DFT (PBEsol) run on IrCo6 in C2/m, (100) surface, 8.2 Å film finished: magnetic moment per atom = 1.5 μB/atom
DFT (PBE) run on ZrGe2Si3N8 in C2/m finished: effective mass of electrons = 0.36 mₑ
TPSS run on monoclinic Ti₂TaVGe₂Si₆ in C2 finished: D(E) averaged from about 0.4 eV below to about 0.4 eV above EF = 0.323 states/eV per atom
DFT (r2SCAN) run on tetragonal WNbSi₄ (001) in I4₁/amd, 12.0-Å-thick slab (remark: doubtful: it includes the strain energy of another functional's geometry) finished: surface energy = 2.2 J m-2
DFT (r2SCAN) run on monoclinic ordered WTe₀.₅S₀.₅Se in Pm finished: hole effective mass (harmonic mean over directions) = 0.893 mₑ
DFT (r2SCAN) run on orthorhombic Na₂Bi₂SO₃ in Imm2 (remark: doubtful: the cell and its end members may not have kept one structure) finished: ΔE_mix vs. I41/amd NaBiS₂ and I41/amd NaBiO₂ = 81.01 meV atom⁻¹
HSE06@PBE run on HgZnS2 in P3m1, (11-20) surface, 5.9 Å film finished: theoretical energy band gap = 2.8 eV
DFT (PBEsol) run on 2H-WTe₂, two-dimensional crystal, 2-layer slab finished: E_vac − E_VBM = 4.6 eV